Simulation summary

[WC] Sc2NiPd (P4/mmm) (remark: doubtful): D(E) averaged from about 0.2 eV below to about 0.2 eV above EF = 0.617 states/eV per atom